DFT results

Task: estimate the PBEsol result for the (010) surface of ordered K$_{0.5}$Li$_{0.5}$Br (Cmcm) (7.2 Å film).
Answer: surface energy γ 0.23 J m-2

Q: What does vdW-DF-cx+SOC give for a (100) slab of Fe2Si2U (I4/mmm) (7.8 Å thin film) (remark: doubtful: it includes the strain energy of another functional's geometry)?
A: The surface energy γ is 2.71 J m-2.

Task: estimate the SCAN+rVV10 result for the (110) surface of MgRh$_2$Al (P4/mmm) (8.5 Å film) (remark: doubtful: it includes the strain energy of another functional's geometry).
Answer: surface energy γ 2.38 J m-2

Task: estimate the HSE06 result for the (110) surface of CaLa$_4$Zn$_5$ (P4/mmm) (7.8 Å film) (remark: doubtful: it includes the strain energy of another functional's geometry).
Answer: surface energy γ 0.80 J m-2

Task: estimate the mBEEF result for the (110) surface of Mg$_4$Pd$_5$Au (P4/mmm) (9.1 Å film) (remark: doubtful: it includes the strain energy of another functional's geometry).
Answer: surface energy γ 1.10 J m-2

Task: estimate the PET-OMat-S (machine-learned potential) result for the (0001) surface of In$_2$Se (P6$_3$/mmc) (11.3 Å film).
Answer: surface energy γ 0.17 J m-2

Task: estimate the PBEsol result for the (100) surface of MgAg2GeS4 (I-4) (11.3 Å film).
Answer: surface energy γ 0.60 J m-2

Task: estimate the r2SCAN result for the (100) surface of PbSn4SeTe4 (I4/mmm) (6.6 Å film).
Answer: surface energy γ 0.45 J m-2

Q: What does r2SCAN+SOC give for the (111) surface of Ir$_3$Rh (Pm-3m) (4.4 Å film) (remark: doubtful: it includes the strain energy of another functional's geometry)?
A: The surface energy γ is 2.41 J m-2.

Task: estimate the HSE06 result for the (110) surface of MgHg$_2$SSe$_2$ (Cmc2$_1$) (12.6 Å film).
Answer: surface energy γ 0.31 J m-2

Task: estimate the optPBE-vdW result for the (110) surface of HfTiMoNi (P4mm) (4.5 Å film) (remark: doubtful: it includes the strain energy of another functional's geometry).
Answer: surface energy γ 2.05 J m-2

Q: What does PET-MAD-S 1.6 (machine-learned potential) give for the (100) surface of Ru$_2$Rh$_3$Pt$_4$ (C2/m) (10.9 Å film)?
A: The surface energy γ is 2.80 J m-2.

Q: What does PET-OMAD-S (machine-learned potential) give for the (11-20) surface of Cs$_2$TcF$_6$ (P-3m1) (9.3 Å film)?
A: The surface energy γ is 0.28 J m-2.

Task: estimate the r2SCAN+D3(BJ)-ATM result for the (001) surface of Sc$_2$InN (Cmcm) (11.2 Å film).
Answer: surface energy γ 1.25 J m-2

Q: What does HSE06 give for the (100) surface of Ag$_8$As (I4/mmm) (4.3 Å film) (remark: doubtful: it includes the strain energy of another functional's geometry)?
A: The surface energy γ is 0.90 J m-2.

Task: estimate the HISS result for the (11-20) surface of SrCu2Se2 (P-3m1) (8.2 Å film) (remark: doubtful: it includes the strain energy of another functional's geometry).
Answer: surface energy γ 0.44 J m-2